Simulation summary

According to r²SCAN+SOC, holes in tetragonal SrTiO3 (I4/mcm) has a thermoelectric power (TEP) at 900 K with doping of 1e+18 per cubic centimetre of 849 μV/K, a thermoelectric power (TEP) at 900 K with doping of 1e+19 per cubic centimetre of 650 μV/K, a thermoelectric power (TEP) at 900 K with doping of 1e+20 per cubic centimetre of 452 μV/K and a thermoelectric power (TEP) at 900 K with doping of 1e+21 per cubic centimetre of 255 μV/K.
At the HSE06+SOC level, p-type transport in YBi(AsO4)2 (I-4m2) shows a thermoelectric power (TEP) at 900 K with doping of 1e+18 per cubic centimetre of 696 μV/K, a thermoelectric power (TEP) at 900 K with doping of 1e+19 per cubic centimetre of 498 μV/K, a thermoelectric power (TEP) at 900 K with doping of 1e+20 per cubic centimetre of 301 μV/K and a thermoelectric power (TEP) at 900 K with doping of 1e+21 per cubic centimetre of 114 μV/K.
According to r²SCAN+SOC, free carriers (electrons) in NbRuP (Pnma) (remark: The undoped crystal's own electrons and holes change the coefficient by 10 μV/K or more up to 10²¹ per cm³ at 300 K, up to 10²¹ at 600 K and up to 10²¹ at 900 K, and the second set's often at heavier doping and lower temperature too. Those values hang on the overlap, and on giving electrons and holes the same relaxation time. r2SCAN can close a real gap. HSE06 gives these bands no gap) has a thermoelectric power (TEP) at 900 K with doping of 1e+18 per cubic centimetre of -10 μV/K, a thermoelectric power (TEP) at 900 K with doping of 1e+19 per cubic centimetre of -10 μV/K, a thermoelectric power (TEP) at 900 K with doping of 1e+20 per cubic centimetre of -11 μV/K and a thermoelectric power (TEP) at 900 K with doping of 1e+21 per cubic centimetre of -17 μV/K.
According to r²SCAN+U+SOC, free carriers (electrons) in Ba2NiPtO6 (P-3m1) (remark: The undoped crystal's own electrons and holes change the coefficient by 10 μV/K or more up to 10¹⁸ per cm³ at 900 K, and the second set's often at heavier doping and lower temperature too. Those values hang on the gap, and on giving electrons and holes the same relaxation time. HSE06 gives these bands a gap of 2.47 eV) has a thermoelectric power (TEP) at 900 K with doping of 1e+18 per cubic centimetre of -677 μV/K, a thermoelectric power (TEP) at 900 K with doping of 1e+19 per cubic centimetre of -592 μV/K, a thermoelectric power (TEP) at 900 K with doping of 1e+20 per cubic centimetre of -396 μV/K and a thermoelectric power (TEP) at 900 K with doping of 1e+21 per cubic centimetre of -200 μV/K.
According to HSE06+SOC, p-type transport in aluminium thiophosphate (P222) has a thermoelectric power (TEP) at 900 K with doping of 1e+18 per cubic centimetre of 708 μV/K, a thermoelectric power (TEP) at 900 K with doping of 1e+19 per cubic centimetre of 510 μV/K, a thermoelectric power (TEP) at 900 K with doping of 1e+20 per cubic centimetre of 313 μV/K and a thermoelectric power (TEP) at 900 K with doping of 1e+21 per cubic centimetre of 129 μV/K.
According to HSE06+SOC, free carriers (electrons) in Cu2ZnSiSe3S (Cm) has a thermoelectric power (TEP) at 900 K with doping of 1e+18 per cubic centimetre of -439 μV/K, a thermoelectric power (TEP) at 900 K with doping of 1e+19 per cubic centimetre of -252 μV/K and a thermoelectric power (TEP) at 900 K with doping of 1e+20 per cubic centimetre of -137 μV/K.
At the r²SCAN+SOC level, p-type transport in cubic pyrochlore yttrium digermanate shows a thermoelectric power (TEP) at 900 K with doping of 1e+18 per cubic centimetre of 848 μV/K, a thermoelectric power (TEP) at 900 K with doping of 1e+19 per cubic centimetre of 649 μV/K, a thermoelectric power (TEP) at 900 K with doping of 1e+20 per cubic centimetre of 451 μV/K and a thermoelectric power (TEP) at 900 K with doping of 1e+21 per cubic centimetre of 251 μV/K.
According to HSE06+SOC, free carriers (electrons) in rocksalt sodium hydride has a thermoelectric power (TEP) at 900 K with doping of 1e+18 per cubic centimetre of -687 μV/K, a thermoelectric power (TEP) at 900 K with doping of 1e+19 per cubic centimetre of -489 μV/K, a thermoelectric power (TEP) at 900 K with doping of 1e+20 per cubic centimetre of -294 μV/K and a thermoelectric power (TEP) at 900 K with doping of 1e+21 per cubic centimetre of -120 μV/K.
According to r²SCAN+SOC, holes in Ag2ZnSnTe2S2 (Fmm2) (remark: The undoped crystal's own electrons and holes change the coefficient by 10 μV/K or more up to 10²⁰ per cm³ at 300 K, up to 10²⁰ at 600 K and up to 10²⁰ at 900 K, and the second set's often at heavier doping and lower temperature too. Those values hang on the overlap, and on giving electrons and holes the same relaxation time. r2SCAN can close a real gap. HSE06 gives these bands a gap of 0.24 eV) has a thermoelectric power (TEP) at 900 K with doping of 1e+18 per cubic centimetre of 8 μV/K, a thermoelectric power (TEP) at 900 K with doping of 1e+19 per cubic centimetre of 16 μV/K, a thermoelectric power (TEP) at 900 K with doping of 1e+20 per cubic centimetre of 82 μV/K and a thermoelectric power (TEP) at 900 K with doping of 1e+21 per cubic centimetre of 110 μV/K.
According to r²SCAN+SOC, p-type transport in BaBi2O4 (C2/m) has a thermoelectric power (TEP) at 900 K with doping of 1e+18 per cubic centimetre of 784 μV/K, a thermoelectric power (TEP) at 900 K with doping of 1e+19 per cubic centimetre of 586 μV/K, a thermoelectric power (TEP) at 900 K with doping of 1e+20 per cubic centimetre of 387 μV/K and a thermoelectric power (TEP) at 900 K with doping of 1e+21 per cubic centimetre of 188 μV/K.
At the HSE06+SOC level, free carriers (electrons) in SrMgGe (Pnma) shows a thermoelectric power (TEP) at 900 K with doping of 1e+18 per cubic centimetre of -98 μV/K, a thermoelectric power (TEP) at 900 K with doping of 1e+19 per cubic centimetre of -233 μV/K, a thermoelectric power (TEP) at 900 K with doping of 1e+20 per cubic centimetre of -272 μV/K and a thermoelectric power (TEP) at 900 K with doping of 1e+21 per cubic centimetre of -136 μV/K.
According to HSE06+SOC, p-type transport in Ca5Sb3F (I4/mcm) has a thermoelectric power (TEP) at 900 K with doping of 1e+18 per cubic centimetre of 387 μV/K, a thermoelectric power (TEP) at 900 K with doping of 1e+19 per cubic centimetre of 328 μV/K and a thermoelectric power (TEP) at 900 K with doping of 1e+20 per cubic centimetre of 164 μV/K.